First-principles data

We ran r2SCAN on r2SCAN+rVV10 geometries on 2H-MoTe$_2$ (space group P63/mmc) with C replacing 2.08% of the Te atoms (5.4×10²⁰ cm⁻³) (bulk layered host at its undoped r2SCAN+rVV10 lattice constants, regularly spaced neutral dopants, without spin-orbit effects) (remark: not checked against measurements) and found that its calculated mean energy of the in-gap impurity band above the valence band maximum is 0.78 eV, its calculated offset from the valence band maximum to the bottom of the in-gap dopant band is 0.73 eV, its calculated upper limit of the impurity-induced band of gap states above the valence band maximum (VBM) is 0.84 eV, its occupancy of the in-gap impurity band is 0.0 %, its fraction of the in-gap impurity band localized on C is 8 % and its fraction of the in-gap impurity band localized on the nearest neighbors of C is 10 %.

When Sb-doped Zn$_2$SnO$_4$ (P$_{4122}$), 6.25% Sb_Zn, 1.5×10²¹ cm⁻³ (dopants: neutral and periodic, site neighbors: 4 O, lattice: undoped r2SCAN, site symmetry: 2, SOC: off) is calculated with LAK on r2SCAN geometries (remark: not checked against measurements), the calculated mean energy of the in-gap impurity band above the valence band maximum is 1.08 eV, the calculated offset from the valence band maximum to the bottom of the in-gap dopant band is 0.73 eV, the calculated upper limit of the impurity-induced band of gap states above the valence band maximum (VBM) is 1.16 eV, the occupancy of the in-gap impurity band is 100 %, the fraction of the in-gap impurity band localized on Sb is 29 % and the fraction of the in-gap impurity band localized on the nearest neighbors of Sb is 47 %.

When GaSb (F-43m) with O on 6.25% of the Sb sites (1.1×10²¹ cm⁻³) (periodic array of neutral dopants, at the undoped r2SCAN+rVV10 lattice, site symmetry 3m, no spin-orbit coupling) is calculated with HSE06 on r2SCAN geometries (remark: not checked against measurements; another form is close in energy, and other methods may prefer it; its carriers are neither clearly free nor bound), the calculated mean energy of the in-gap impurity band above the valence band maximum is 0.87 eV, the calculated offset from the valence band maximum to the bottom of the in-gap dopant band is 0.00 eV, the calculated upper limit of the impurity-induced band of gap states above the valence band maximum (VBM) is 1.04 eV, the occupancy of the in-gap impurity band is 50 %, the fraction of the in-gap impurity band localized on O is 5 % and the fraction of the in-gap impurity band localized on the nearest neighbors of O is 31 %.

We ran TASK on r2SCAN geometries on In$_2$O$_3$ in the Ia-3 structure with 3.12% substitution of In by P (9.5×10²⁰ cm⁻³) (dopants: neutral and periodic, site neighbors: 6 O, lattice: undoped r2SCAN, site symmetry: 2, SOC: off) (remark: not checked against measurements) and found that its calculated mean energy of the in-gap impurity band above the valence band maximum is 0.19 eV, its calculated offset from the valence band maximum to the bottom of the in-gap dopant band is 0.03 eV, its calculated upper limit of the impurity-induced band of gap states above the valence band maximum (VBM) is 0.35 eV, its occupancy of the in-gap impurity band is 100 %, its fraction of the in-gap impurity band localized on P is 0.0 % and its fraction of the in-gap impurity band localized on the nearest neighbors of P is 35 %.

When oxygen-doped Si$_3$Ge (P-4m2) containing 7.5×10²⁰ cm⁻³ of substitutional O_Ge (6.25% of that sublattice) (ordered alloy, periodic array of neutral dopants, at the undoped r2SCAN lattice, site symmetry mm2, no spin-orbit coupling) is calculated with TASK on r2SCAN geometries (remark: not checked against measurements; the valence band edge is ill-defined), the calculated mean energy of the in-gap impurity band above the valence band maximum is 0.60 eV, the calculated offset from the valence band maximum to the bottom of the in-gap dopant band is 0.41 eV, the calculated upper limit of the impurity-induced band of gap states above the valence band maximum (VBM) is 0.92 eV, the occupancy of the in-gap impurity band is 0.0 %, the fraction of the in-gap impurity band localized on O is 1 % and the fraction of the in-gap impurity band localized on the nearest neighbors of O is 44 %.

When Sb-doped Zn$_2$SnO$_4$ (P$_{4122}$), 12.5% Sb_Zn, 3.1×10²¹ cm⁻³ (dopants: neutral and periodic, site neighbors: 4 O, lattice: undoped r2SCAN, site symmetry: 2, SOC: off) is calculated with r2SCAN meta-GGA (remark: not checked against measurements; its carriers are neither clearly free nor bound), the calculated mean energy of the in-gap impurity band above the valence band maximum is 1.09 eV, the calculated offset from the valence band maximum to the bottom of the in-gap dopant band is 0.16 eV, the calculated upper limit of the impurity-induced band of gap states above the valence band maximum (VBM) is 1.53 eV, the occupancy of the in-gap impurity band is 100 %, the fraction of the in-gap impurity band localized on Sb is 29 % and the fraction of the in-gap impurity band localized on the nearest neighbors of Sb is 49 %.

When GaP (F-43m) with C on 1.56% of the Ga sites (3.9×10²⁰ cm⁻³) (periodic array of neutral dopants, at the undoped r2SCAN lattice, no spin-orbit coupling) is calculated with r2SCAN meta-GGA (remark: not checked against measurements), the calculated mean energy of the in-gap impurity band above the valence band maximum is 1.36 eV, the calculated offset from the valence band maximum to the bottom of the in-gap dopant band is 0.98 eV, the calculated upper limit of the impurity-induced band of gap states above the valence band maximum (VBM) is 1.47 eV, the occupancy of the in-gap impurity band is 50 %, the fraction of the in-gap impurity band localized on C is 18 % and the fraction of the in-gap impurity band localized on the nearest neighbors of C is 31 %.

When SiGe (F-43m) at a substitutional Se doping level of 3.7×10²⁰ cm⁻³ (Ge-site dopant fraction x = 1.56%) (neutral dopants arranged periodically in an ordered alloy, fixed undoped r2SCAN cell, without spin-orbit interaction) is calculated with r2SCAN meta-GGA (remark: not checked against measurements; its carriers are neither clearly free nor bound), the calculated mean energy of the in-gap impurity band above the valence band maximum is 0.67 eV, the calculated offset from the valence band maximum to the bottom of the in-gap dopant band is 0.32 eV, the calculated upper limit of the impurity-induced band of gap states above the valence band maximum (VBM) is 0.79 eV, the occupancy of the in-gap impurity band is 95 %, the fraction of the in-gap impurity band localized on Se is 13 % and the fraction of the in-gap impurity band localized on the nearest neighbors of Se is 34 %.

We ran LAK on r2SCAN geometries on rhombohedral InGaZnO$_4$ (R3m) with Te substituting for 11.1% of the In (1.4×10²¹ dopants per cm³) (crystal with separate Ga and Zn layers, neutral dopants in a periodic supercell, undoped r2SCAN lattice parameters, C$_s$ site symmetry, without SOC) (remark: not checked against measurements; another form is close in energy, and other methods may prefer it) and found that its calculated mean energy of the in-gap impurity band above the valence band maximum is 0.71 eV, its calculated offset from the valence band maximum to the bottom of the in-gap dopant band is 0.46 eV, its calculated upper limit of the impurity-induced band of gap states above the valence band maximum (VBM) is 0.75 eV, its occupancy of the in-gap impurity band is 100 %, its fraction of the in-gap impurity band localized on Te is 25 % and its fraction of the in-gap impurity band localized on the nearest neighbors of Te is 58 %.

When MgZnO2 (Pmc21) with Sn on 3.12% of the Zn sites (6.6×10²⁰ cm⁻³) (ordered alloy, periodic array of neutral dopants, at the undoped r2SCAN lattice, no spin-orbit coupling) is calculated with r2SCAN meta-GGA (remark: not checked against measurements), the calculated mean energy of the in-gap impurity band above the valence band maximum is 1.87 eV, the calculated offset from the valence band maximum to the bottom of the in-gap dopant band is 1.73 eV, the calculated upper limit of the impurity-induced band of gap states above the valence band maximum (VBM) is 1.90 eV, the occupancy of the in-gap impurity band is 100 %, the fraction of the in-gap impurity band localized on Sn is 27 % and the fraction of the in-gap impurity band localized on the nearest neighbors of Sn is 54 %.

We ran r2SCAN meta-GGA on SnO$_2$ (tetragonal, P42/mnm) with 4.17% Se occupancy of the Sn site (1.1×10²¹ cm⁻³) (periodic dopants in charge state q = 0, undoped lattice parameters from r2SCAN, w/o SOC) (remark: not checked against measurements) and found that its calculated mean energy of the in-gap impurity band above the valence band maximum is 0.51 eV, its calculated offset from the valence band maximum to the bottom of the in-gap dopant band is 0.24 eV, its calculated upper limit of the impurity-induced band of gap states above the valence band maximum (VBM) is 0.58 eV, its occupancy of the in-gap impurity band is 100 %, its fraction of the in-gap impurity band localized on Se is 18 % and its fraction of the in-gap impurity band localized on the nearest neighbors of Se is 57 %.